DFT results

Task: estimate the PBEsol result for the (010) surface of MnBiO4 (space group Cmmm) (13.5 Å film).
Answer: net moment 0.47 μB/atom

Task: estimate the MS1 result for NbV4Fe5 (space group P4/mmm, tetragonal).
Answer: net moment 0.24 μB/atom

Q: What does r2SCAN+rVV10 give for NiRhF6 (space group R-3, rhombohedral)?
A: The net moment is 0.37 μB/atom.

Task: estimate the PBEsol result for the KGdTe4(1 0 0) surface (space group P4/nbm, tetragonal) (13.5 Å thick film).
Answer: net moment 1.17 μB/atom